At the HSE06 level, CrMoO4Cl [C2/m] shows a max abs(m) in Cr atomic spheres of 2.43 μ_B.